DFT results

Calculations on tetragonal Y2ScRh3 (P4/mmm) with DFT-r2SCAN yield a CIELAB lightness of 73, an a* (CIELAB colour) of 4, a CIELAB yellow-blue coordinate b* of 17 and a CIELAB chroma C* of 18. Calculations on tetragonal YIrAl5 (P4/mmm) with DFT-r2SCAN yield a CIELAB lightness of 77, an a* (CIELAB colour) of -3, a CIELAB yellow-blue coordinate b* of 5 and a CIELAB chroma C* of 6. Calculations on rhombohedral LaNi2Ir (R3m) with DFT-r2SCAN yield a CIELAB lightness of 79, an a* (CIELAB colour) of 3, a CIELAB yellow-blue coordinate b* of 4 and a CIELAB chroma C* of 5. Calculations on LaGe3 (Cmcm) with DFT-r2SCAN yield a CIELAB lightness of 80, an a* (CIELAB colour) of 0.00, a CIELAB yellow-blue coordinate b* of 6 and a CIELAB chroma C* of 6. Calculations on LaCu2InGe (P4/nmm) with DFT-r2SCAN yield a CIELAB lightness of 75, an a* (CIELAB colour) of -1, a CIELAB yellow-blue coordinate b* of 2 and a CIELAB chroma C* of 2. With DFT-r2SCAN, we obtain for tetragonal LaHf2Ir2 (I4/mmm) a CIELAB lightness of 76, an a* (CIELAB colour) of 2, a CIELAB yellow-blue coordinate b* of 7 and a CIELAB chroma C* of 8. With DFT-r2SCAN, we obtain for tetragonal Ti4VMn5 (P4/mmm) a CIELAB lightness of 74, an a* (CIELAB colour) of 1, a CIELAB yellow-blue coordinate b* of -2 and a CIELAB chroma C* of 2. With DFT-r2SCAN, we obtain for hexagonal Mg4IrPdGe2 (P-6m2) a CIELAB lightness of 77, an a* (CIELAB colour) of 1, a CIELAB yellow-blue coordinate b* of 4 and a CIELAB chroma C* of 4. Calculations on HfPdAu (I4mm) with DFT-r2SCAN yield a CIELAB lightness of 70, an a* (CIELAB colour) of -5, a CIELAB yellow-blue coordinate b* of -5 and a CIELAB chroma C* of 7. With DFT-r2SCAN, we obtain for tetragonal NiPd2Pt2 (I4/mmm) a CIELAB lightness of 87, an a* (CIELAB colour) of 1, a CIELAB yellow-blue coordinate b* of 4 and a CIELAB chroma C* of 4. With r2SCAN+rVV10, we obtain for tetragonal ordered Ba0.5Sr0.5ZnBi2 (I4mm) a CIELAB lightness of 70, an a* (CIELAB colour) of -1, a CIELAB yellow-blue coordinate b* of -13 and a CIELAB chroma C* of 13. With r2SCAN+rVV10, we obtain for InTe5 (Cm) a CIELAB lightness of 90, an a* (CIELAB colour) of 0.00, a CIELAB yellow-blue coordinate b* of -1 and a CIELAB chroma C* of 2. With DFT-r2SCAN, we obtain for tetragonal Hf2NbSi2 (P4/mbm) a CIELAB lightness of 74, an a* (CIELAB colour) of 1, a CIELAB yellow-blue coordinate b* of 2 and a CIELAB chroma C* of 2. With DFT-r2SCAN, we obtain for hexagonal DyIrIn (P-62m) a CIELAB lightness of 74, an a* (CIELAB colour) of 4, a CIELAB yellow-blue coordinate b* of -4 and a CIELAB chroma C* of 6. Calculations on MgNi2Zn3 (P6/mmm) with DFT-r2SCAN yield a CIELAB lightness of 77, an a* (CIELAB colour) of -1, a CIELAB yellow-blue coordinate b* of 0.00 and a CIELAB chroma C* of 1. Calculations on monoclinic Ba2Pt2GaSn3 (Cm) with DFT-r2SCAN yield a CIELAB lightness of 72, an a* (CIELAB colour) of 1, a CIELAB yellow-blue coordinate b* of 1 and a CIELAB chroma C* of 2. With DFT-r2SCAN, we obtain for TiTaCo2 (Fm-3m) a CIELAB lightness of 74, an a* (CIELAB colour) of 1, a CIELAB yellow-blue coordinate b* of -2 and a CIELAB chroma C* of 2. Calculations on NiPd (Pmma) with DFT-r2SCAN yield a CIELAB lightness of 84, an a* (CIELAB colour) of 1, a CIELAB yellow-blue coordinate b* of 2 and a CIELAB chroma C* of 3. With r2SCAN+U, we obtain for Sr3Fe2TiO9 (P-3m1) a CIELAB lightness of 47, an a* (CIELAB colour) of 3, a CIELAB yellow-blue coordinate b* of -14 and a CIELAB chroma C* of 15. Calculations on hexagonal LaRh6Ge3As (P-6m2) with DFT-r2SCAN yield a CIELAB lightness of 77, an a* (CIELAB colour) of 1, a CIELAB yellow-blue coordinate b* of 0.00 and a CIELAB chroma C* of 1. With DFT-r2SCAN, we obtain for tetragonal CaMgAgGe2 (I-4m2) a CIELAB lightness of 73, an a* (CIELAB colour) of 0.00, a CIELAB yellow-blue coordinate b* of -2 and a CIELAB chroma C* of 2. Calculations on tetragonal Y2Ni4CuAs3 (P-4m2) with DFT-r2SCAN yield a CIELAB lightness of 72, an a* (CIELAB colour) of 2, a CIELAB yellow-blue coordinate b* of 1 and a CIELAB chroma C* of 2. With DFT-r2SCAN, we obtain for orthorhombic SrAg3Al2 (Cmcm) a CIELAB lightness of 82, an a* (CIELAB colour) of 1, a CIELAB yellow-blue coordinate b* of 5 and a CIELAB chroma C* of 5. Calculations on orthorhombic BaMg10Al2 (Fmmm) with DFT-r2SCAN yield a CIELAB lightness of 91, an a* (CIELAB colour) of 0.00, a CIELAB yellow-blue coordinate b* of 0.00 and a CIELAB chroma C* of 0.00. With r2SCAN+rVV10, we obtain for orthorhombic Sr4InSnN2 (Amm2) a CIELAB lightness of 69, an a* (CIELAB colour) of 5, a CIELAB yellow-blue coordinate b* of 0.00 and a CIELAB chroma C* of 5. With DFT-r2SCAN, we obtain for orthorhombic MnCoB (Fmmm) a CIELAB lightness of 77, an a* (CIELAB colour) of 2, a CIELAB yellow-blue coordinate b* of -2 and a CIELAB chroma C* of 3. With DFT-r2SCAN, we obtain for LaAg2Sn2 (C2/m) a CIELAB lightness of 78, an a* (CIELAB colour) of 1, a CIELAB yellow-blue coordinate b* of 0.00 and a CIELAB chroma C* of 1. With DFT-r2SCAN, we obtain for tetragonal Sc6MgIn (P4/mmm) a CIELAB lightness of 76, an a* (CIELAB colour) of 7, a CIELAB yellow-blue coordinate b* of 12 and a CIELAB chroma C* of 13. With DFT-r2SCAN, we obtain for monoclinic NiSbAs (P2/m) a CIELAB lightness of 82, an a* (CIELAB colour) of -1, a CIELAB yellow-blue coordinate b* of 0.00 and a CIELAB chroma C* of 1. With DFT-r2SCAN, we obtain for orthorhombic Ag3Au2Ga (Pmm2) a CIELAB lightness of 86, an a* (CIELAB colour) of 5, a CIELAB yellow-blue coordinate b* of 3 and a CIELAB chroma C* of 6. With DFT-r2SCAN, we obtain for orthorhombic Sc2Zr3Zn3 (Immm) a CIELAB lightness of 79, an a* (CIELAB colour) of -1, a CIELAB yellow-blue coordinate b* of 2 and a CIELAB chroma C* of 2. With DFT-r2SCAN, we obtain for AgZn5Ga2 (I4/mmm) a CIELAB lightness of 94, an a* (CIELAB colour) of 1, a CIELAB yellow-blue coordinate b* of 0.00 and a CIELAB chroma C* of 1.